α-cristobalite SiO₂(101) surface with 4.9 single silanol groups per nm², band of the rock of CH3 bonded to Si (mixed with the antisymmetric Si-C stretch of CH3 bonded to Si; motion of the slab's own bonds; the 3rd highest in wavenumber of 3 such; 2 modes per cell) at the reacting site before the step O-SiMe3* + SiH2Cl2 → O-SiH2Cl* + SiMe3Cl (earlier: SiMe3(NMe2) binds at O-H and loses NMe2 as HNMe2), 1.6 nm² cell by r2SCAN+rVV10 (remark: such values missed their lab check in r2SCAN+rVV10; less sure, as it couples to atoms that were held) → harmonic wavenumber of the band's lowest mode 665 cm-1, harmonic wavenumber of the band's highest mode 694 cm-1